scheelite-type lithium gadolinium tungstate in I-4 | r2SCAN | computed VBM–CBM gap: 4.35 eV
trigonal protactinium platinum germanide PaPtGe in P3m1 | r2SCAN | computed VBM–CBM gap: 0.00 eV
tetragonal potassium barium oxide K2BaO2 in I-42d | HSE06 | computed VBM–CBM gap: 2.75 eV
triclinic TlSi2BTe6 in P1 | HSE06 | computed VBM–CBM gap: 1.89 eV
monoclinic palladium(II) chloride in P2/m | HSE06+D3 | computed VBM–CBM gap: 2.32 eV
monoclinic As2Se2S in Cm | HSE06+D3 | computed VBM–CBM gap: 0.97 eV; vs experiment: As2Se2S (amorphous): optical gap 1.62 eV (298 K, glass; edge at 15% transmission, 0.178 cm thick (absorption about 8 cm-1), optical transmission)
orthorhombic lithium barium germanide Li2BaGe in Pmmn | HSE06 | computed VBM–CBM gap: 0.00 eV
monoclinic ordered BaTe0.5Se1.5 in P21 | HSE06 | computed VBM–CBM gap: 1.36 eV